Calculated properties

compound & symmetry & theory & result \\
\hline
monoclinic AuSn$_4$Se$_2$S & No. 10 & r2SCAN+rVV10 & imaginary part of the interband dielectric function at 0.5 eV 57; imaginary part of the interband dielectric function at 0.75 eV 40; imaginary part of the interband dielectric function at 1 eV 33; imaginary part of the interband dielectric function at 1.25 eV 36; imaginary part of the interband dielectric function at 1.5 eV 31; imaginary part of the interband dielectric function at 2 eV 23 \\
monoclinic Ti$_4$CoNiP$_2$ & No. 6 & DFT (r2SCAN) & imaginary part of the interband dielectric function at 3 eV 18; imaginary part of the interband dielectric function at 5 eV 9.4 \\